Simulation summary

a-InGaZnO4, In atom (with a share of the trapped electrons; neighbours O at 2.07, 2.17 and 2.19 Å; nearest metal Ga at 2.66 Å; 1.62 Å from the defect) at an O vacancy (charge 0; the missing O was bonded to 1 In, 1 Ga and 1 Zn; nearest metals In at 1.6 Å, Ga at 1.7 Å, Zn at 2.2 Å, Zn at 3.0 Å and Ga at 3.6 Å) by HSE06 on r²SCAN geometries (remark: such values missed their lab check, which had only other elements; a learned potential made the glass) -> ¹¹⁵In NMR quadrupolar coupling parameter C_Q 321 MHz, asymmetry parameter of the nuclear quadrupole interaction 0.59